Formula; Symmetry; Case; measured; Theory; Remark; Result
Ni4PtPdB2; Amm2, no. 38; under biaxial strain of +0.8% in the (001) plane; -; HSE; doubtful: it relaxed to a cell whose proportions differ from the given one's by over 8%; volume 10 Å³/atom
Pb2TiBaO6; P4mm, no. 99; -; -; optPBE-vdW; doubtful: the gap is so narrow that the bands may be crossed or inverted; computed band gap 0.1 eV
Ta3Zr; Fm-3m, no. 225; -; -; r²SCAN; -; "density of states within about 0.2 eV of the Fermi level 1.458 states/eV per atom; mean Fermi velocity 4.800 10⁵ m/s"
Ga2CuRh4Mn; P4/mmm, no. 123; -; -; rMS-RPBEl; -; computed band gap 0.0 eV
B7N3P3As; Imm2, no. 44; +0.8% axial strain in the [001] direction; -; GGA-PBEsol; -; volume 9 Å³/atom
Ni2Np; R-3m, no. 166; +0.5% axial strain in the [0001] direction; unstrained Ni2Np (cubic Laves phase (MgCu2 type), Fd-3m): saturation moment per atom = 0.333 μB (magnetization); GGA-PBEsol; -; magnetic moment 0.0 μB/atom
Al2CoIr2HfTi2; P-4m2, no. 115; -; -; r²SCAN; -; bulk modulus 190 GPa
Ag2Au5V; I4/mmm, no. 139; -; -; vdW-DF-C09; -; "density of states within about 0.2 eV of the Fermi level 0.692 states/eV per atom; spin polarisation near the Fermi level 53.72 %; largest spin moment on one atom 2.219 μB"
Y4PtAl3; Pmm2; -; -; BEEF-vdW; -; density of states within about 0.2 eV of the Fermi level 0.851 states/eV per atom
Ga2Co2Ge; P-3m1, no. 164; -; -; BLYP; -; density of states within about 0.2 eV of the Fermi level 0.646 states/eV per atom
ZnNiMn2C; P4/mmm, no. 123; parallel spins; -; GGA-PBEsol; -; computed band gap 0.0 eV
Pt3CoFe2; Cmmm, no. 65; external pressure of 5 GPa; -; GGA-PBEsol; -; magnetic moment 1.4 μB/atom